Simulation summary

Q: What does r2SCAN+rVV10 give for La2RuN3 (space group C2/c)?
A: The bulk modulus is 158 GPa.

Task: estimate the r2SCAN result for Zr2CuGa3 (space group Cm).
Answer: bulk modulus 128 GPa

Q: What does r2SCAN give for YAG (yttrium aluminium garnet)?
A: The bulk modulus is 187 GPa.
Measurements on it find a bulk modulus of 186 GPa (garnet).

Task: estimate the r2SCAN result for tetragonal MnAg3 (space group P4/nmm, tetragonal).
Answer: bulk modulus 97 GPa

Task: estimate the r2SCAN result for tetragonal Ni4Ru2Rh (space group I4/mmm, tetragonal).
Answer: bulk modulus 243 GPa

Q: What does r2SCAN+rVV10 give for GeSO4 (space group Pnma)?
A: The bulk modulus is 30 GPa.

Task: estimate the r2SCAN result for tetragonal ZnTi4N5 (space group I4/m, tetragonal).
Answer: bulk modulus 276 GPa

Task: estimate the r2SCAN result for Ca2Si (space group Fm-3m).
Answer: bulk modulus 39 GPa

Task: estimate the PBEsol result for cubic Dy3Mg13 (space group Pm-3m, cubic).
Answer: bulk modulus 42 GPa

Task: estimate the r2SCAN+U result for PbFe2O4 (space group Ama2).
Answer: bulk modulus 61 GPa

Task: estimate the r2SCAN result for tetragonal VMnCo4Ge2 (space group P4/mmm, tetragonal).
Answer: bulk modulus 207 GPa

Q: What does r2SCAN give for hexagonal YbCo2Al9 (space group P6/mmm, hexagonal)?
A: The bulk modulus is 94 GPa.

Q: What does r2SCAN give for monoclinic CaLaCrO4F3 (space group Cc, monoclinic)?
A: The bulk modulus is 57 GPa.

Q: What does r2SCAN+U give for CaCoTi2O6 (space group P42/nmc)?
A: The bulk modulus is 212 GPa.

Task: estimate the r2SCAN+rVV10 result for trigonal Tl4Ge8S3 (space group P-3m1, trigonal).
Answer: bulk modulus 36 GPa

Task: estimate the r2SCAN result for rhombohedral YMg3As3 (space group R-3, rhombohedral).
Answer: bulk modulus 59 GPa

Task: estimate the r2SCAN+D4 result for triclinic ordered Ga0.75Al0.25Te0.25Se0.75 (space group P1, triclinic).
Answer: bulk modulus 23 GPa

Q: What does r2SCAN give for LiCaPbInSe4 (space group Imma)?
A: The bulk modulus is 52 GPa.

Q: What does r2SCAN+U give for rhombohedral Ni10Ge3O16 (space group R-3m, rhombohedral)?
A: The bulk modulus is 196 GPa.

Task: estimate the r2SCAN result for Nb2V3Si (space group P63/mmc).
Answer: bulk modulus 198 GPa

Q: What does r2SCAN give for 2H-LiTaS2?
A: The bulk modulus is 92 GPa.

Task: estimate the r2SCAN result for tetragonal Li2HfPt2Au (space group P4/mmm, tetragonal).
Answer: bulk modulus 124 GPa

Task: estimate the r2SCAN+rVV10 result for InSb2S4Cl (space group C2/m).
Answer: bulk modulus 18 GPa

Q: What does r2SCAN+rVV10 give for HgIn4P4S (space group R3m)?
A: The bulk modulus is 69 GPa.

Task: estimate the r2SCAN+rVV10 result for Tl3VO4 (space group P63).
Answer: bulk modulus 16 GPa

Q: What does r2SCAN give for cubic La3Ga3Cr2O12 (space group Ia-3d, cubic)?
A: The bulk modulus is 162 GPa.

Q: What does PBEsol give for RhSn (space group P-62m)?
A: The bulk modulus is 151 GPa.

Q: What does r2SCAN+U give for triclinic Cu3Ta7O19 (space group P-1, triclinic)?
A: The bulk modulus is 223 GPa.

Task: estimate the r2SCAN result for rhombohedral Ca4YN3 (space group R-3m, rhombohedral).
Answer: bulk modulus 48 GPa

Task: estimate the r2SCAN+rVV10 result for rhombohedral Ge3Ir2Te3 (space group R-3, rhombohedral).
Answer: bulk modulus 109 GPa

Task: estimate the r2SCAN+U result for 2H-YCuO2.
Answer: bulk modulus 126 GPa

Task: estimate the r2SCAN result for trigonal NaLi3CaC18As (space group P3m1, trigonal).
Answer: bulk modulus 124 GPa